Calculated properties

According to PBEsol, BeZn3Te4 [P-43m] (-1.5% biaxial strain in the (001) plane) (remark: doubtful: two programs disagree under PBEsol) has a lowest zone-center optical phonon frequency (negative if imaginary) of 45.24 1/cm. According to PBEsol, Rb₂SrCd₂S₄ [C2/m] (+2% biaxial strain in the (001) plane) has a volume per atom of 29 Å^3/atom. According to HISS, Sr₃Al₂Se₆ [I4/mmm] has a calculated electronic band gap of 0.0 eV. According to BLYP, Ba₂Rh₄Ga₂AsP [Amm2] (remark: doubtful: it includes the strain energy of another functional's geometry) has an energy of mixing ΔE_mix (reference states: BaRh₂GaAs and BaRh₂GaP, both in space group I4mm) of 1.520 meV atom⁻¹. At the PBEsol level, defect chalcopyrite cadmium gallium selenide shows a heat of formation of -0.6 eV per atom. According to MACE-MPA-0 (machine-learned potential), RuRh₂Pd [P4/mmm] has a compression modulus of 248 GPa. According to BEEF-vdW, Cu2CdTiSTe3 [Cm] has a heat of formation of -0.4 eV per atom. According to r2SCAN-L, CdBe₅S₅Se [P3m1] has a volume per atom of 16 Å^3/atom. According to PET-OMAD-S (machine-learned potential), Mg₅ZnSe₂Te₄ [P3m1] has a heat of formation of -0.9 eV per atom. At the r2SCAN level, Mg2Pb3S5 [R-3m] shows an a of 3.979 Å, a c lattice constant of 50.20 Å, a ρ of 6.011 g/cc, an average nearest-neighbor distance ⟨dNN⟩ of 2.811 Å, a shortest S–neighbor distance in the first coordination shell of 2.681 Å and a distance from sulfur to the furthest atom in its first coordination sphere of 2.969 Å. According to r2SCAN, B2 ScRu has a DOS within ~0.4 eV of EF of 0.869 states/eV per atom, a shear modulus (VRH average) of 57.38 GPa, an isotropic Young's modulus in the Voigt–Reuss–Hill (VRH) scheme of 152.9 GPa, a c11 of 262.4 GPa, a c12 of 96.40 GPa and a c44 of 44.64 GPa. Measurements on ScRu (Pm-3m) find a Young's modulus of 155 GPa (B2). At the HISS level, Sr₄CdHgAs₄ [Cm] shows a volume per atom of 29 Å^3/atom. At the PBEsol level, AuMn₂Zn [I-4m2] (remark: not the ground state) shows a polycrystalline longitudinal sound velocity of 4.172 km s⁻¹, a transverse elastic wave velocity in the polycrystal of 2.100 km s⁻¹ and a θD^el of 289.1 K. According to LDA (VWN), YMnF₆ [Fm-3m] has a magnetic moment per atom of 0.5 μB per atom. According to SevenNet-l3i5 (machine-learned potential), Li₂CaOS [P4/mmm] has a c44 of 35.88 GPa, a Poisson's ratio (Voigt–Reuss–Hill average) of 0.238, a polycrystalline longitudinal sound velocity of 7.400 km s⁻¹, a transverse elastic wave velocity in the polycrystal of 4.337 km s⁻¹ and a θD^el of 583.6 K. According to MACE-MPA-0 (machine-learned potential), Ti₄Mo₃Cu [Pmmm] has a shear modulus (VRH average) of 35.66 GPa, an isotropic Young's modulus in the Voigt–Reuss–Hill (VRH) scheme of 98.20 GPa, a Poisson's ratio (Voigt–Reuss–Hill average) of 0.377, a polycrystalline longitudinal sound velocity of 4.991 km s⁻¹, a transverse elastic wave velocity in the polycrystal of 2.218 km s⁻¹ and a θD^el of 298.6 K.